| Crystal | Space group | Case | Theory | Remark | Result |
|---|---|---|---|---|---|
| β-ZrF4 (100) surface | - | top Zr atom (originally bonded to 6 F) carrying 3 Br (the surface has 3 F fewer), surface area of 1.54 nm² per cell | r2SCAN+rVV10 | a state may be metastable | Bader charge of the Zr atom 2.58 e; total Bader charge of the ligands -1.67 e; outward displacement of the Zr atom 0.10 Å; length of the Zr atom's shortest bond to the surface 2.09 Å; number of the Zr atom's remaining bonds to the surface 4 |
| Zr_W + H adatom pair in a suspended 2H-WSe2 monolayer | - | - | DFT-HSE06 | the same atoms are lower as another defect; such sites, shapes and spins missed their lab check | Bader charge of the Zr atom (charge -1) 1.73 e; distance from the H atom to its nearest neighbour, Se (charge -1) 1.61 Å; Bader charge of the H atom (charge -1) -0.07 e |
| rhombohedral GeTe | - | Zr_{Ge} center | r2SCAN+rVV10 | - | Bader charge of the Zr atom (defect charge +2) 1.76 e; Bader charge of the Zr atom (defect charge +1) 1.58 e; Bader charge of the Zr atom (defect charge 0) 1.52 e |
| greenockite (CdS) | - | Zr_{Cd} center | r2SCAN+rVV10 | - | Bader charge of the Zr atom (defect charge +2) 2.16 e |
| cuprite Cu2O | - | Zr_{Cu} center | DFT-r2SCAN | - | Bader charge of the Zr atom (defect charge +3) 2.38 e; Bader charge of the Zr atom (defect charge +1) 2.34 e |
| uncovered monoclinic ZrO2 (-111) | - | top Zr atom (originally bonded to 6 O) carrying 3 acnac (the surface has 3 H on its O atoms; acnac = 4-iminopent-2-en-2-olate), surface area of 1.33 nm² per cell | r2SCAN+rVV10 | a state may be metastable; crowded by its periodic images | Bader charge of the Zr atom 2.65 e; total Bader charge of the ligands -2.12 e; outward displacement of the Zr atom 1.47 Å; length of the Zr atom's shortest bond to the surface 1.97 Å; number of the Zr atom's remaining bonds to the surface 3 |
| 4H-SiC | P63mc, no. 186 | Zr_{Si} center, substitutional site 2a, coordination number 4 with C ligands, mean bond length at the site 1.88 Å | DFT-r2SCAN | - | Bader charge of the Zr atom (defect charge 0) 2.05 e |
| cubic diamond (C) | - | Zr_{C} center | DFT-r2SCAN | - | Bader charge of the Zr atom (defect charge +1) 1.85 e; Bader charge of the Zr atom (defect charge 0) 1.77 e; Bader charge of the Zr atom (defect charge -1) 1.54 e |
| β-ZrF4 (100) surface | - | top Zr atom (originally bonded to 6 F) carrying 1 OiPr (the surface has 1 F fewer), surface area of 1.54 nm² per cell | r2SCAN+rVV10 | - | Bader charge of the Zr atom 2.80 e; total Bader charge of the ligands -0.46 e; outward displacement of the Zr atom 0.03 Å; length of the Zr atom's shortest bond to the surface 2.05 Å; number of the Zr atom's remaining bonds to the surface 5 |
| h-BN | - | Zr_{B} center | r2SCAN+rVV10 | - | Bader charge of the Zr atom (defect charge +1) 2.30 e; Bader charge of the Zr atom (defect charge 0) 2.04 e; Bader charge of the Zr atom (defect charge -1) 1.88 e |
| fluorinated monoclinic ZrO2(-111), with 18.0 F per nm² | - | top Zr atom (originally bonded to already come out onto the surface, 6.4 Å from its site, and has 6 F) carrying 1 TMEDA (TMEDA = tetramethylethylenediamine), in a rebuilt form of the surface, 1.33 nm² cell | r2SCAN+rVV10 | the surface has many rebuilt forms, and lower ones may exist; the surface is metastable, as it has a lower form | Bader charge of the Zr atom 2.75 e; total Bader charge of the ligands 0.30 e; outward displacement of the Zr atom -1.35 Å; length of the Zr atom's shortest bond to the surface 2.09 Å; number of the Zr atom's remaining bonds to the surface 4 |
| diamond cubic Si | - | Zr_{Si} center | DFT-r2SCAN | may be far off, from a poor partition | Bader charge of the Zr atom (defect charge +2) 1.47 e; Bader charge of the Zr atom (defect charge +1) 1.41 e; Bader charge of the Zr atom (defect charge 0) 1.37 e |
| zinc-blende InSb | F-43m | Zr on In's site | r2SCAN+rVV10 | - | Bader charge of the Zr atom (defect charge +1) 1.58 e |
| zinc-blende GaSb | F-43m, no. 216 | Zr_{Ga} center | r2SCAN+rVV10 | - | Bader charge of the Zr atom (defect charge +1) 1.56 e; Bader charge of the Zr atom (defect charge 0) 1.43 e |